Computed values

An O atom (bonded to 2 In and 1 Ga; 2.83 Å from the defect) (the lower in shift of 2 such) at an O vacancy (charge 0; the missing O was bonded to 3 In and 1 Ga; nearest metals In at 1.7 Å, In at 2.0 Å, Ga at 2.2 Å, In at 2.7 Å and Ga at 3.3 Å) in amorphous InGaO_x (In/Ga = 2/1) was studied in DFT-r2SCAN (remark: not checked against measurements; a learned potential made the glass; includes a lasting rearrangement of the glass; with the core hole its sign may differ), where its initial-state O 1s binding-energy shift (relative to its element's mean in the defect-free film) equals -0.10 eV and its initial-state O 1s binding-energy shift (relative to the same atom without the defect) equals 0.06 eV.
Within DFT-r2SCAN, an O atom (bonded to 2 In, 1 Ga and 1 Zn; 2.52 Å from the defect) at an O vacancy holding two H (charge 0; as two H on metals; the missing O was bonded to 2 In and 1 Ga; nearest metals Ga at 1.7 Å, In at 2.0 Å, In at 2.4 Å, Ga at 3.3 Å and Zn at 3.8 Å) in InGaZnO4 (amorphous, low density, 4.75 g/cm³) (remark: not checked against measurements; a learned potential made the glass; with the core hole its sign may differ) is found to have an initial-state O 1s binding-energy shift (relative to its element's mean in the defect-free film) of 0.30 eV and an initial-state O 1s binding-energy shift (relative to the same atom without the defect) of 0.19 eV.
Within DFT-r2SCAN, an O atom (bonded to 2 In and 1 Ga; 3.25 Å from the defect) at interstitial H (charge -1; as H on metal; nearest metals Zn at 1.7 Å, In at 1.8 Å, Ga at 2.8 Å, In at 3.2 Å and Zn at 3.2 Å) in In-Ga-Zn oxide (amorphous, 1:3:2 metal atomic ratio) (remark: not checked against measurements; a learned potential made the glass; the structure isn't a minimum in HSE06; usually not the lowest form at this charge; without the cell's charged background, about 0.2 eV higher per unit of positive charge; with the core hole its sign may differ) is found to have an initial-state O 1s binding-energy shift (relative to its element's mean in the defect-free film) of -0.60 eV and an initial-state O 1s binding-energy shift (relative to the same atom without the defect) of -0.06 eV.
An O atom (bonded to 2 In, 1 Ga and 1 Zn; to 1 In, 2 Ga and 1 Zn without the defect; 1.42 Å from the defect) at an O vacancy (charge +2; the missing O was bonded to 2 In, 1 Ga and 1 Zn; nearest metals In at 1.9 Å, Zn at 2.0 Å, Ga at 2.4 Å, In at 2.6 Å and Zn at 3.2 Å) in In-Ga-Zn oxide (amorphous, 1:1:4 metal atomic ratio) was studied in DFT-r2SCAN (remark: not checked against measurements; a learned potential made the glass; without the cell's charged background, about 0.2 eV higher per unit of positive charge; with the core hole its sign may differ), where its initial-state O 1s binding-energy shift (relative to its element's mean in the defect-free film) equals 0.30 eV and its initial-state O 1s binding-energy shift (relative to the same atom without the defect) equals 0.04 eV.
Within DFT-r2SCAN, an O atom (bonded to 2 In, 1 Ga and 1 Zn; 2.82 Å from the defect) at interstitial H (charge -1; as a hydroxyl; nearest metals Zn at 2.4 Å, Zn at 2.7 Å, In at 2.7 Å, In at 2.7 Å and In at 2.8 Å) in In-Ga-Zn oxide (amorphous, 1:3:6 metal atomic ratio) (remark: not checked against measurements; a learned potential made the glass; metals trap two of the electrons, and in HSE06 such forms are almost never as stable as charge +1; includes a lasting rearrangement of the glass; without the cell's charged background, about 0.2 eV higher per unit of positive charge; with the core hole its sign may differ) is found to have an initial-state O 1s binding-energy shift (relative to its element's mean in the defect-free film) of -0.38 eV and an initial-state O 1s binding-energy shift (relative to the same atom without the defect) of 0.14 eV.
An O atom (bonded to 3 In; 3.92 Å from the defect) at interstitial H (charge +1; as a hydroxyl; nearest metals Ga at 2.5 Å, In at 2.5 Å, In at 2.5 Å, Zn at 2.7 Å and In at 3.3 Å) in In-Ga-Zn oxide (amorphous, 4:1:1 metal atomic ratio) was studied in DFT-r2SCAN (remark: not checked against measurements; a learned potential made the glass; without the cell's charged background, about 0.2 eV higher per unit of positive charge; with the core hole its sign may differ), where its initial-state O 1s binding-energy shift (relative to its element's mean in the defect-free film) equals -0.35 eV and its initial-state O 1s binding-energy shift (relative to the same atom without the defect) equals 0.05 eV.
Within DFT-r2SCAN, an O atom (bonded to 2 In and 2 Ga; 3.46 Å from the defect) at interstitial H (charge +1; as a hydroxyl; nearest metals In at 2.5 Å, In at 2.7 Å, In at 2.7 Å, In at 2.9 Å and Ga at 2.9 Å) in In-Ga-Zn oxide (amorphous, 3:2:1 metal atomic ratio) (remark: not checked against measurements; a learned potential made the glass; without the cell's charged background, about 0.2 eV higher per unit of positive charge; with the core hole its sign may differ) is found to have an initial-state O 1s binding-energy shift (relative to its element's mean in the defect-free film) of 0.77 eV and an initial-state O 1s binding-energy shift (relative to the same atom without the defect) of 0.05 eV.
Within DFT-r2SCAN, an O atom (of a hydroxyl; neighbours Zn at 2.08 Å (which has 4 O), Zn at 2.08 Å (5 O), In at 2.18 Å (5 O); H at 0.988 Å; 0.99 Å from the defect) at interstitial H (charge +1; as a hydroxyl; nearest metals Zn at 2.5 Å, Zn at 2.6 Å, Ga at 2.7 Å, In at 2.7 Å and In at 2.9 Å) in In-Ga-Zn oxide (amorphous, 2:2:1 metal atomic ratio) (remark: not checked against measurements; a learned potential made the glass; without the cell's charged background, about 0.2 eV higher per unit of positive charge; with the core hole its sign may differ) is found to have an initial-state O 1s binding-energy shift (relative to its element's mean in the defect-free film) of 0.77 eV and an initial-state O 1s binding-energy shift (relative to the same atom without the defect) of 1.59 eV.
An O atom (bonded to 1 In and 2 Ga; 3.69 Å from the defect) at interstitial H (charge +1; as a hydroxyl; nearest metals Zn at 2.3 Å, Zn at 2.4 Å, In at 2.6 Å, In at 2.6 Å and In at 2.8 Å) in amorphous In-Ga-Zn oxide (In:Ga:Zn = 3:1:2) was studied in DFT-r2SCAN (remark: not checked against measurements; a learned potential made the glass; without the cell's charged background, about 0.2 eV higher per unit of positive charge; with the core hole its sign may differ), where its initial-state O 1s binding-energy shift (relative to its element's mean in the defect-free film) equals 0.66 eV and its initial-state O 1s binding-energy shift (relative to the same atom without the defect) equals 0.11 eV.
An O atom (bonded to 2 In and 1 Ga; 3.13 Å from the defect) at an O vacancy holding two H (charge +2; as one H on metal and a hydroxyl; the missing O was bonded to 1 In and 3 Zn; nearest metals Zn at 2.0 Å, Zn at 2.0 Å, In at 2.1 Å, Zn at 2.4 Å and Zn at 3.6 Å) in In-Ga-Zn oxide (amorphous, 1:1:2 metal atomic ratio) was studied in DFT-r2SCAN (remark: not checked against measurements; a learned potential made the glass; without the cell's charged background, about 0.2 eV higher per unit of positive charge; with the core hole its sign may differ), where its initial-state O 1s binding-energy shift (relative to its element's mean in the defect-free film) equals 0.07 eV and its initial-state O 1s binding-energy shift (relative to the same atom without the defect) equals 0.15 eV.
An O atom (bonded to 2 In and 2 Zn; 2.98 Å from the defect) at an O vacancy (charge 0; the missing O was bonded to 2 In and 1 Zn; nearest metals In at 1.7 Å, Zn at 1.7 Å, In at 1.8 Å, Zn at 3.4 Å and Zn at 3.5 Å) in amorphous In-Zn oxide (In:Zn = 1:1) was studied in DFT-r2SCAN (remark: not checked against measurements; a learned potential made the glass; with the core hole its sign may differ), where its initial-state O 1s binding-energy shift (relative to its element's mean in the defect-free film) equals -0.18 eV and its initial-state O 1s binding-energy shift (relative to the same atom without the defect) equals 0.11 eV.
An O atom (bonded to 1 Ga and 3 Zn; 3.45 Å from the defect) at interstitial H (charge -1; as H on metal; nearest metals Zn at 1.7 Å, Zn at 1.9 Å, Ga at 2.4 Å, Ga at 3.2 Å and Zn at 3.3 Å) in amorphous GaZnO_x (Ga/Zn = 1/1) was studied in DFT-r2SCAN (remark: not checked against measurements; a learned potential made the glass; usually not the lowest form at this charge; without the cell's charged background, about 0.2 eV higher per unit of positive charge; with the core hole its sign may differ), where its initial-state O 1s binding-energy shift (relative to its element's mean in the defect-free film) equals 0.20 eV and its initial-state O 1s binding-energy shift (relative to the same atom without the defect) equals 0.00 eV.